* zinc-blende SiC, W substituting for Si (W_Si), defects of charge +2 at 1 × 10²⁰ cm⁻³, no scattering by free electrons or holes: HSE06 (partly with r²SCAN force constants) + T-matrix and Boltzmann transport (remark: the same calculation in r2SCAN missed its lab check on dopants that give free carriers; from a small supercell, whose images affect the defect strongly) lattice thermal conductivity at 300 K with defect scattering from the mass difference only 181 W/(m·K)
* ZnInGaO4 (space group R3m), Sb substituting for Zn (Sb_Zn), ordered approximant, net defect charge +1 e, 1×10²⁶ defects/m³, e-ph scattering omitted: r²SCAN + T-matrix and Boltzmann transport (remark: this method missed its lab check on dopants that give free carriers; the defect's scattering is probably a little low; the real, disordered material conducts heat much less well) 300 K lattice thermal conductivity k⊥c 14.1 W/(m·K), κph(300 K) along c 9.48 W/(m·K)
* C (space group Fd-3m), Pt on C's site, charge +1, 1 unpaired electron, no free-carrier scattering, 1e20 defects/cm³: HSE06 (partly with r²SCAN force constants) + T-matrix and Boltzmann transport (remark: the same calculation in r2SCAN missed its lab check on dopants that give free carriers; leaves out scattering by the defect's spin or reorientation; rough, as its electronic state depends on the k-points; the force constants are rough) lattice thermal conductivity at 300 K with defect scattering from the mass difference only 520 W/(m·K), lattice thermal conductivity κL at 300 K including only the force-constant perturbation of the defect 510 W/(m·K)
* alpha-Al2O3 (space group R-3c), Li on Al's site, charge -2, no free-carrier scattering, 1e20 defects/cm³, averaged over directions: HSE06 (partly with r²SCAN force constants) + T-matrix and Boltzmann transport (remark: the same calculation in r2SCAN missed its lab check on dopants that give free carriers; the defect's scattering is probably a little low) lattice thermal conductivity κL at 300 K for a boundary mean free path of 20 nm 11.5 W/(m·K), lattice thermal conductivity κL at 300 K for a boundary mean free path of 100 nm 18.9 W/(m·K), lattice thermal conductivity κL at 300 K for a boundary mean free path of 1000 nm 28.1 W/(m·K)